Relaxed structures from a DFT study of these cases:
- an O vacancy with added N near the interface of amorphous Al2O3 on ZnO(11-20)
- an O vacancy near the interface of amorphous Al2O3 on ZnO(11-20)

They can include metastable forms and reference structures, such as a clean host or a free molecule. Learned potentials proposed many of the starting structures, and made any amorphous part.

A periodic cell (Al50NO138Zn64, charge +1), relaxed in r2SCAN:
253
Lattice="11.2082 0 0 0 10.4233 0 0 0 24.4161" pbc="T T T"
Zn 7.527 2.707 0.254
O 3.934 7.166 0.518
O 9.69 1.742 0.581
Zn 3.82 5.168 0.622
O 7.563 10.064 0.592
Zn 9.558 10.209 0.59
O 7.548 4.626 0.674
Zn 1.868 2.623 0.796
O 1.863 4.617 0.754
O 9.468 7.284 0.84
Zn 1.982 7.915 0.773
Zn 7.636 7.951 0.833
O 1.989 9.818 0.793
Zn 3.733 0.077 0.941
O 3.784 2.085 0.85
Zn 9.305 5.257 0.95
O 6.728 2.099 2.176
Zn 6.639 5.216 2.239
Zn 6.727 0.143 2.302
Zn 10.346 2.529 2.255
O 4.73 4.659 2.285
Zn 4.822 7.815 2.257
O 4.877 9.806 2.335
O 10.379 9.778 2.341
Zn 1.029 10.405 2.346
O 1.037 1.97 2.386
Zn 4.884 2.694 2.398
O 10.406 4.526 2.373
O 1.121 7.187 2.432
O 6.678 7.212 2.356
Zn 10.477 7.823 2.433
Zn 1.034 5.235 2.468
Zn 7.614 2.636 3.845
O 3.905 1.976 3.943
O 9.472 1.973 3.926
O 7.58 4.608 3.909
O 3.905 7.215 3.905
O 7.608 9.801 3.894
Zn 2.026 2.579 3.978
O 2.022 4.56 4.005
Zn 3.871 5.239 3.953
Zn 9.456 5.178 3.997
O 9.48 7.158 3.995
Zn 2.042 7.845 4.025
Zn 7.616 7.816 3.967
O 2.026 9.815 3.978
Zn 3.901 10.415 3.953
Zn 9.475 10.419 3.956
O 6.71 1.971 5.499
Zn 10.428 2.575 5.537
Zn 6.687 5.203 5.541
Zn 4.831 7.805 5.548
Zn 6.702 10.414 5.53
O 1.091 1.96 5.598
Zn 4.843 2.6 5.556
O 4.815 4.579 5.556
O 10.427 4.553 5.592
Zn 1.083 5.186 5.62
O 1.094 7.166 5.62
O 6.693 7.179 5.591
Zn 10.431 7.791 5.592
O 4.837 9.78 5.557
O 10.423 9.771 5.569
Zn 1.079 10.406 5.588
Zn 7.654 2.569 7.115
O 7.636 4.547 7.147
O 7.639 9.758 7.141
O 9.519 1.934 7.178
O 3.912 1.953 7.168
Zn 2.043 2.575 7.203
O 2.031 4.553 7.23
Zn 3.895 5.185 7.184
Zn 9.507 5.162 7.221
O 9.5 7.141 7.206
O 3.901 7.162 7.175
Zn 2.031 7.784 7.233
Zn 7.636 7.783 7.202
O 2.026 9.761 7.196
Zn 3.891 10.396 7.159
Zn 9.504 10.378 7.202
O 1.142 1.94 8.849
O 6.744 1.923 8.757
Zn 10.475 2.533 8.778
Zn 4.881 2.571 8.757
O 10.452 4.51 8.837
O 4.838 4.551 8.807
Zn 6.707 5.175 8.751
O 6.711 7.151 8.85
Zn 4.844 7.782 8.782
Zn 10.451 7.759 8.797
O 10.437 9.737 8.829
O 4.839 9.755 8.765
Zn 1.089 10.383 8.805
Zn 6.71 10.365 8.759
Zn 1.109 5.146 8.86
O 1.11 7.129 8.868
Zn 7.724 2.537 10.321
O 7.657 4.513 10.334
O 7.673 9.713 10.346
Zn 3.869 10.388 10.348
O 3.982 1.948 10.384
O 9.589 1.883 10.434
Zn 3.905 5.148 10.421
O 3.937 7.127 10.414
O 9.515 7.064 10.393
Zn 7.668 7.747 10.45
Zn 2.073 7.763 10.446
O 2.015 9.728 10.4
Zn 2.11 2.548 10.453
O 2.032 4.539 10.497
Zn 9.539 5.075 10.48
Zn 9.547 10.309 10.493
O 4.891 9.754 11.915
O 6.814 1.918 12.018
Zn 10.632 2.442 11.994
Zn 4.887 2.51 12.041
Zn 6.789 5.091 11.999
Zn 10.465 7.632 11.998
Zn 4.832 7.761 12.041
Zn 6.763 10.309 11.993
O 1.292 1.815 12.125
O 10.501 4.434 12.137
O 4.89 4.531 12.089
Zn 1.153 10.257 12.123
Zn 1.167 5.113 12.213
O 6.697 7.079 12.229
O 1.209 7.162 12.219
O 10.457 9.633 12.152
O 8.04 4.242 13.194
O 2.614 9.428 13.212
O 7.936 9.355 13.216
O 3.741 1.623 13.359
O 9.313 1.558 13.398
Al 7.786 2.519 13.412
O 2.461 4.185 13.42
O 3.725 6.795 13.41
N 9.334 6.843 13.451
Al 4.119 10.326 13.508
Al 4.008 5.041 13.596
Al 7.664 7.658 13.629
Al 2.253 7.769 13.572
Al 2.183 2.396 13.714
Al 9.709 4.886 13.764
Al 9.529 9.975 13.793
O 0.592 2.814 14.396
O 0.242 5.505 14.43
O 9.839 7.952 14.476
O 5.478 9.958 14.48
O 11.055 0.15 14.583
Al 10.4 1.891 14.842
O 6.809 1.972 14.773
O 4.95 4.273 14.879
O 9.546 3.682 15.129
O 1.311 8.109 15.101
Al 11.154 7.007 15.25
Al 6.821 0.205 15.315
Al 1.321 4.306 15.325
O 7.39 7.254 15.348
O 8.601 10.32 15.465
O 2.435 0.381 15.685
Al 1.012 9.854 15.701
O 2.551 2.986 15.791
O 2.748 5.54 15.759
Al 6.152 3.163 15.916
Al 3.801 4.157 16.286
O 4.902 7.693 16.311
O 6.895 4.777 16.364
Al 6.162 6.413 16.487
O 10.174 1.746 16.606
Al 8.653 7.403 16.631
O 10.242 6.602 16.686
Al 3.174 1.504 16.842
Al 10.064 3.499 16.813
O 4.678 2.686 16.93
O 0.414 4.344 16.925
Al 3.417 6.76 16.993
O 6.367 10.393 17.012
Al 9.466 0.091 17.061
O 11.137 9.681 17.179
O 7.271 2.56 17.308
O 4.631 5.421 17.471
Al 5.024 9.117 17.584
O 1.717 6.845 17.748
O 8.802 8.81 17.693
O 3.945 0.067 17.834
O 7.334 6.811 17.849
Al 7.483 4.217 17.91
Al 0.207 5.893 18.044
O 9.22 4.343 18.15
Al 7.012 1.113 18.244
O 2.164 1.609 18.413
O 3.899 7.891 18.439
O 8.688 0.684 18.619
O 2.816 4.178 18.825
Al 11.105 9.006 18.848
Al 7.617 8.24 18.915
Al 4.543 4.496 19.037
Al 1.351 3.055 19.095
O 10.678 7.28 19.145
O 6.141 9.18 19.148
Al 2.836 0.15 19.186
O 6.301 4.128 19.224
Al 2.379 7.676 19.179
O 1.635 9.257 19.305
O 10.888 2.375 19.371
O 0.413 4.738 19.445
Al 9.988 3.926 19.78
O 6.286 1.461 19.927
Al 9.698 1.237 20.076
O 10.397 9.926 20.19
O 8.645 2.755 20.29
O 2.189 6.643 20.499
O 8.145 7.75 20.503
Al 5.696 10.273 20.489
Al 6.976 3.099 20.561
Al 2.343 4.813 20.677
Al 9.781 6.954 20.675
O 3.899 10.313 20.662
O 4.214 4.737 20.771
O 1.823 3.037 20.854
O 9.466 5.217 20.91
O 6.871 4.375 21.809
O 11.036 7.624 21.776
O 6.638 9.652 21.847
O 1.379 0.173 22.034
O 10.139 1.167 21.96
Al 10.884 9.922 21.961
Al 5.286 5.083 22.118
O 5.455 6.844 22.147
Al 7.097 7.787 22.134
Al 1.658 1.98 22.201
Al 1.602 7.085 22.162
O 1.834 5.261 22.368
Al 3.126 10.114 22.355
Al 8.648 4.935 22.527
O 2.927 8.273 22.539
O 3.301 1.578 22.732
O 8.489 6.792 22.766
O 8.77 3.276 23.088
Al 10.117 2.261 23.362
Al 4.574 7.924 23.416
O 10.17 9.219 23.444
O 0.671 2.795 23.477
O 4.616 4.173 23.504
O 6.125 1.577 23.617
O 10.29 5.305 23.597
Al 10.231 7.359 23.563
O 4.514 9.809 23.577
Al 6.359 10.165 23.617
Al 4.555 2.397 23.679
Al 0.835 5.047 23.768
O 6.39 8.245 23.818
O 0.872 6.968 23.922

A periodic cell (Al50NO138Zn64, charge +2, net moment 1 μB), relaxed in r2SCAN:
253
Lattice="11.2082 0 0 0 10.4233 0 0 0 24.4161" pbc="T T T"
Zn 7.505 2.744 0.214
O 7.607 4.803 0.416
O 3.917 7.202 0.525
O 7.567 10.121 0.533
O 9.801 1.787 0.606
Zn 3.8 5.2 0.598
Zn 9.576 10.275 0.626
Zn 1.852 2.642 0.745
O 3.777 2.117 0.805
O 1.847 4.645 0.761
Zn 1.979 7.957 0.791
Zn 7.631 8.036 0.807
O 1.988 9.857 0.802
Zn 3.733 0.111 0.918
O 9.466 7.366 0.873
Zn 9.338 5.347 1.07
O 6.782 2.193 2.108
Zn 6.689 5.274 2.106
O 4.79 4.699 2.224
Zn 4.844 7.864 2.239
Zn 6.755 0.213 2.257
Zn 10.396 2.569 2.292
Zn 4.899 2.729 2.341
O 6.704 7.257 2.331
O 4.911 9.862 2.301
Zn 1.053 0.032 2.362
O 1.087 2.02 2.389
O 10.423 4.569 2.439
O 10.401 9.833 2.371
Zn 1.064 5.271 2.489
O 1.128 7.223 2.451
Zn 10.495 7.885 2.476
Zn 7.649 2.697 3.823
O 7.598 4.673 3.832
Zn 3.944 0.031 3.934
O 3.971 2.02 3.92
Zn 3.943 5.273 3.918
O 3.946 7.252 3.892
O 7.63 9.858 3.851
Zn 9.499 0.045 3.984
O 9.502 2.025 3.957
Zn 2.085 2.621 3.97
O 2.085 4.602 4.005
O 9.498 7.208 4.031
Zn 2.08 7.881 4.028
Zn 7.632 7.864 3.953
O 2.071 9.853 3.979
Zn 9.477 5.23 4.063
Zn 6.749 0.041 5.503
O 6.773 2.029 5.496
Zn 4.896 2.642 5.544
O 4.874 4.62 5.537
Zn 6.747 5.241 5.525
Zn 4.874 7.841 5.532
O 4.887 9.82 5.538
Zn 1.128 0.02 5.589
O 1.145 2.001 5.594
Zn 10.479 2.614 5.565
O 10.469 4.595 5.638
Zn 1.138 5.222 5.618
O 1.129 7.202 5.624
O 6.74 7.22 5.6
Zn 10.466 7.832 5.624
O 10.468 9.815 5.582
Zn 3.947 0.007 7.141
Zn 7.715 2.626 7.118
O 7.694 9.798 7.106
Zn 9.559 -0.001 7.217
O 3.984 1.99 7.173
O 9.579 1.982 7.224
Zn 2.105 2.608 7.197
O 2.096 4.586 7.225
O 7.678 4.607 7.176
Zn 3.967 5.215 7.179
O 3.953 7.196 7.168
O 9.536 7.18 7.245
Zn 2.077 7.812 7.229
Zn 7.673 7.817 7.223
O 2.087 9.792 7.193
Zn 9.56 5.201 7.279
Zn 6.775 0.007 8.705
O 1.204 1.962 8.842
O 6.839 1.99 8.799
Zn 4.962 2.604 8.757
Zn 10.539 2.569 8.832
O 4.934 4.579 8.802
Zn 1.155 5.176 8.84
Zn 6.805 5.22 8.833
Zn 4.916 7.815 8.754
Zn 10.468 7.795 8.843
O 4.911 9.795 8.753
O 10.504 9.776 8.84
Zn 1.16 10.405 8.806
O 10.489 4.549 8.917
O 1.125 7.158 8.853
O 6.782 7.2 8.92
Zn 3.927 0 10.319
O 3.953 7.114 10.348
O 7.774 9.771 10.265
O 4.066 1.978 10.406
Zn 2.179 2.584 10.431
Zn 7.816 2.638 10.357
Zn 3.988 5.127 10.411
Zn 2.095 7.753 10.424
O 2.098 9.72 10.398
O 9.679 1.956 10.536
O 2.099 4.569 10.456
O 7.725 4.609 10.488
O 9.555 7.094 10.476
Zn 7.725 7.818 10.538
Zn 9.642 10.377 10.497
Zn 9.634 5.1 10.602
Zn 6.864 0.026 11.823
Zn 4.776 7.729 11.947
O 4.999 9.77 11.886
Zn 10.559 7.637 12.031
O 1.435 1.785 12.083
O 6.868 2.007 12.061
Zn 10.755 2.458 12.128
Zn 4.921 2.563 12.062
O 5.045 4.581 12.112
O 10.539 9.635 12.141
Zn 1.242 10.253 12.115
Zn 1.252 5.086 12.214
Zn 6.953 5.226 12.215
O 1.28 7.136 12.216
O 10.579 4.474 12.322
O 6.616 7.203 12.414
O 7.98 9.39 13.041
O 2.6 4.075 13.199
O 2.715 9.399 13.238
O 8.164 4.281 13.443
O 3.735 6.803 13.438
O 9.293 1.521 13.471
O 3.895 1.56 13.484
Al 7.836 2.554 13.467
Al 4.015 5.049 13.517
Al 4.245 10.253 13.456
Al 2.244 7.759 13.606
Al 2.289 2.387 13.707
N 9.754 6.874 13.671
Al 9.537 9.887 13.732
Al 6.936 8.242 13.86
Al 9.874 4.881 14.036
O 0.591 2.48 14.289
O 5.739 9.679 14.404
O 9.733 7.978 14.507
O 11 10.401 14.631
O 0.458 5.284 14.738
O 6.775 2.054 14.833
Al 10.365 1.687 14.922
O 4.754 4.434 14.966
O 1.369 8.037 15.164
O 7.426 7.216 15.265
Al 6.831 0.326 15.38
O 9.867 3.554 15.373
O 8.512 10.193 15.42
Al 0.734 3.725 15.561
O 2.43 3.028 15.749
O 2.337 0.329 15.777
Al 5.925 3.339 15.76
Al 0.946 9.726 15.777
O 2.695 5.859 15.995
Al 0.912 6.515 16.006
Al 8.993 7.505 16.152
O 6.944 4.685 16.298
O 5.215 7.817 16.391
Al 3.523 4.242 16.497
Al 6.343 6.366 16.482
O 10.129 1.442 16.648
O 10.305 6.444 16.615
O 4.651 2.686 16.837
Al 3.126 1.483 16.862
Al 3.793 6.875 16.912
O 6.357 0.237 17.051
Al 9.362 10.282 17.085
O 11.011 9.453 17.227
Al 9.796 3.068 17.287
O 0.35 3.801 17.282
O 4.764 5.482 17.453
O 8.584 8.613 17.483
O 7.909 2.756 17.568
Al 5.086 9.235 17.608
O 1.202 6.786 17.815
O 3.941 0.101 17.857
Al 7.545 4.546 17.99
O 7.286 6.443 18.006
Al 7.162 1.31 18.276
O 2.891 4.092 18.347
Al 10.865 5.867 18.297
O 3.675 7.954 18.253
O 2.069 1.553 18.387
O 9.344 4.624 18.38
O 8.671 0.484 18.672
Al 1.242 3.106 18.835
Al 7.579 7.997 18.834
Al 4.525 4.483 18.978
Al 2.198 7.583 19.041
Al 11.023 8.916 18.951
O 6.12 9.054 19.076
Al 2.764 0.106 19.176
O 10.706 2.416 19.226
O 6.261 4.06 19.188
O 10.304 7.288 19.299
O 1.559 9.199 19.293
O 0.412 4.777 19.625
O 6.291 1.45 19.883
Al 9.945 3.928 20
Al 9.662 1.197 20.096
O 10.382 9.925 20.248
O 8.605 2.704 20.36
Al 5.702 10.238 20.394
O 2.128 6.677 20.464
O 7.949 7.683 20.511
Al 6.934 3.097 20.58
O 3.897 10.275 20.603
O 1.791 3.036 20.671
O 4.031 4.757 20.651
Al 2.093 4.853 20.682
Al 9.554 6.945 20.941
O 9.397 5.17 21.13
O 6.739 4.353 21.82
O 10.996 7.654 21.819
O 6.592 9.667 21.807
O 10.198 1.222 21.946
O 1.403 0.204 21.964
Al 5.142 5.09 22.024
Al 10.913 9.963 21.988
Al 1.668 2.024 22.085
O 5.379 6.846 22.14
Al 1.56 7.135 22.149
Al 7.01 7.806 22.116
Al 3.135 10.138 22.302
O 1.736 5.302 22.363
O 2.892 8.298 22.534
O 3.308 1.618 22.631
O 8.533 6.907 22.736
Al 8.548 4.937 22.791
O 8.73 3.212 23.101
Al 10.153 2.29 23.37
O 0.708 2.829 23.405
O 4.5 4.208 23.439
Al 4.53 7.948 23.411
O 10.223 9.299 23.491
O 4.491 9.84 23.549
O 6.094 1.616 23.582
Al 4.523 2.432 23.621
Al 10.254 7.452 23.622
Al 6.332 10.207 23.569
O 10.251 5.309 23.706
Al 0.799 5.101 23.806
O 6.357 8.27 23.797
O 0.859 7.005 23.948

A periodic cell (Al50NO138Zn64, charge +2, net moment 1 μB), relaxed in r2SCAN:
253
Lattice="11.2082 0 0 0 10.4233 0 0 0 24.4161" pbc="T T T"
Zn 7.512 2.741 0.213
O 7.597 4.758 0.476
O 3.933 7.189 0.527
O 7.576 10.104 0.549
O 9.804 1.763 0.602
Zn 3.81 5.188 0.597
Zn 9.583 10.251 0.623
Zn 1.86 2.622 0.738
O 3.783 2.099 0.801
O 1.858 4.627 0.751
Zn 1.988 7.937 0.791
Zn 7.641 8.011 0.814
O 1.997 9.834 0.819
Zn 3.741 0.094 0.917
O 9.474 7.336 0.879
Zn 9.339 5.313 1.047
O 6.768 2.164 2.113
Zn 6.676 5.256 2.122
O 4.777 4.682 2.237
Zn 4.84 7.848 2.248
Zn 6.75 0.189 2.262
Zn 10.39 2.551 2.281
Zn 4.894 2.712 2.341
O 6.7 7.242 2.34
O 4.904 9.842 2.316
Zn 1.046 0.011 2.363
O 1.08 1.999 2.375
O 10.424 4.551 2.436
O 10.396 9.807 2.379
Zn 1.062 5.253 2.468
O 1.126 7.204 2.457
Zn 10.49 7.859 2.485
Zn 7.636 2.674 3.81
O 7.596 4.65 3.835
Zn 3.928 0.01 3.938
O 3.949 1.999 3.912
O 9.487 2.003 3.942
Zn 3.922 5.26 3.915
O 3.935 7.238 3.908
O 7.619 9.837 3.865
Zn 9.487 0.023 3.983
Zn 2.069 2.602 3.954
O 2.069 4.584 4
Zn 9.471 5.213 4.048
Zn 7.628 7.847 3.955
Zn 2.066 7.864 4.036
O 2.055 9.833 3.99
O 9.495 7.191 4.057
Zn 6.722 0.018 5.504
O 6.741 2.003 5.473
Zn 4.871 2.623 5.528
Zn 10.454 2.6 5.542
O 4.853 4.604 5.539
Zn 6.723 5.229 5.493
Zn 1.102 0.001 5.588
O 1.115 1.981 5.57
O 10.455 4.582 5.639
Zn 1.119 5.211 5.598
O 1.117 7.188 5.646
O 6.724 7.204 5.601
Zn 4.855 7.826 5.553
O 4.86 9.803 5.557
O 10.443 9.792 5.595
Zn 10.451 7.812 5.658
O 3.94 1.973 7.149
Zn 7.681 2.593 7.087
O 7.671 4.575 7.122
O 7.66 9.785 7.122
O 9.543 1.962 7.192
Zn 2.068 2.591 7.163
O 2.07 4.572 7.214
Zn 3.937 5.207 7.162
O 3.934 7.184 7.203
Zn 7.667 7.81 7.207
O 2.049 9.778 7.205
Zn 3.912 10.412 7.156
Zn 9.528 10.4 7.221
Zn 9.538 5.191 7.265
O 9.534 7.169 7.313
Zn 2.057 7.804 7.252
O 6.765 1.962 8.745
Zn 4.904 2.599 8.728
Zn 6.775 5.199 8.728
Zn 6.717 10.402 8.717
O 1.143 1.946 8.797
Zn 10.491 2.582 8.781
O 4.899 4.582 8.803
Zn 1.115 5.183 8.8
Zn 4.896 7.793 8.801
O 4.858 9.766 8.774
Zn 1.104 10.386 8.806
O 10.457 4.563 8.931
O 1.121 7.158 8.907
O 6.778 7.171 8.893
Zn 10.453 7.763 8.935
O 10.451 9.738 8.854
Zn 7.732 2.534 10.315
O 7.674 9.786 10.315
O 9.596 1.929 10.434
O 4.009 1.952 10.36
Zn 2.14 2.562 10.352
O 7.739 4.519 10.35
O 2.053 4.55 10.413
Zn 3.907 5.176 10.371
O 2.045 9.732 10.408
Zn 3.903 10.387 10.364
O 3.977 7.151 10.454
Zn 2.116 7.776 10.461
Zn 7.711 7.828 10.492
Zn 9.548 10.354 10.482
Zn 9.606 5.11 10.616
O 9.576 7.098 10.684
Zn 6.646 5.185 11.767
O 1.289 1.835 12.008
Zn 10.614 2.396 12.016
Zn 4.883 2.515 12.016
O 4.907 9.782 11.977
Zn 6.784 10.33 11.994
O 6.833 1.998 12.078
O 4.868 4.532 12.067
Zn 1.245 5.099 12.121
Zn 4.876 7.787 12.095
O 10.475 9.716 12.124
Zn 1.178 10.274 12.114
O 6.739 7.079 12.193
Zn 10.587 7.755 12.213
O 1.221 7.117 12.287
O 10.588 4.403 12.354
O 7.923 9.234 13.07
O 2.603 9.435 13.235
O 3.725 1.634 13.338
O 2.501 4.145 13.252
O 7.763 4.408 13.283
O 9.298 1.618 13.404
O 3.731 6.812 13.447
Al 2.167 2.427 13.515
Al 7.798 2.554 13.478
Al 4.102 10.348 13.547
Al 3.974 5.047 13.562
N 8.557 5.506 13.617
Al 7.88 7.48 13.58
Al 2.249 7.777 13.627
Al 9.491 9.791 13.779
Al 10.19 4.712 14.137
O 9.675 7.919 14.191
O 0.612 2.523 14.384
O 5.419 10.098 14.612
O 10.995 10.41 14.592
O 0.529 5.243 14.833
Al 10.343 1.684 14.908
O 6.835 2.119 14.876
O 4.782 4.423 14.97
O 1.379 8.047 15.177
O 9.685 3.482 15.307
O 7.574 7.164 15.313
Al 6.796 0.339 15.378
O 8.527 10.263 15.378
Al 0.987 3.696 15.652
O 2.358 0.344 15.779
Al 5.977 3.371 15.806
Al 0.961 9.76 15.758
O 2.568 3.023 15.868
O 2.761 5.876 16.025
Al 9.165 7.603 16.014
Al 0.989 6.545 16.058
O 6.985 4.716 16.33
O 5.33 7.819 16.42
Al 6.484 6.424 16.51
O 10.15 1.449 16.647
Al 3.627 4.264 16.577
O 10.386 6.492 16.578
Al 3.196 1.484 16.862
O 4.752 2.726 16.929
Al 3.903 6.89 16.924
O 6.467 0.252 17.095
Al 9.359 10.304 17.078
Al 9.769 3.09 17.212
O 11.025 9.461 17.197
O 0.34 3.753 17.258
O 8.628 8.614 17.42
O 4.803 5.475 17.505
O 7.936 2.779 17.589
Al 5.193 9.287 17.563
O 4.013 0.117 17.843
O 1.234 6.785 17.843
Al 7.571 4.574 18.033
O 7.309 6.441 18.093
O 3.711 7.982 18.233
Al 7.213 1.332 18.311
Al 10.882 5.893 18.297
O 2.129 1.551 18.39
O 2.912 4.116 18.414
O 9.391 4.633 18.352
O 8.72 0.488 18.69
Al 7.649 8.02 18.823
Al 1.272 3.08 18.855
Al 11.065 8.933 18.93
Al 4.572 4.471 19.021
Al 2.255 7.589 19.039
O 6.174 9.064 19.072
Al 2.824 0.093 19.153
O 6.307 4.059 19.235
O 10.778 2.398 19.289
O 10.321 7.312 19.281
O 1.6 9.204 19.271
O 0.445 4.781 19.599
O 6.338 1.452 19.917
Al 9.997 3.922 19.976
Al 9.711 1.19 20.114
O 10.433 9.918 20.248
O 8.652 2.711 20.362
Al 5.74 10.23 20.392
O 2.179 6.677 20.461
O 8.002 7.729 20.518
Al 6.983 3.092 20.609
O 3.932 10.264 20.599
O 1.826 3.036 20.682
O 4.08 4.742 20.689
Al 2.143 4.848 20.657
Al 9.588 6.961 20.926
O 9.435 5.181 21.09
O 6.8 4.367 21.845
O 11.028 7.654 21.814
O 6.611 9.663 21.818
O 1.423 0.195 21.981
O 10.196 1.181 21.969
Al 5.189 5.088 22.048
Al 10.939 9.932 21.996
Al 1.694 2.015 22.083
O 5.409 6.843 22.143
Al 1.591 7.123 22.142
Al 7.04 7.809 22.112
O 1.756 5.291 22.344
Al 3.161 10.129 22.293
O 2.918 8.29 22.536
O 3.334 1.61 22.629
Al 8.582 4.931 22.726
O 8.55 6.885 22.73
O 8.763 3.222 23.106
Al 10.165 2.27 23.37
O 0.719 2.822 23.4
Al 4.554 7.939 23.413
O 4.543 4.197 23.456
O 10.242 9.266 23.503
O 6.118 1.608 23.587
Al 4.543 2.419 23.625
Al 10.274 7.421 23.626
O 4.51 9.832 23.558
Al 6.351 10.197 23.576
O 10.268 5.31 23.689
Al 0.818 5.076 23.783
O 6.379 8.26 23.801
O 0.883 6.983 23.944
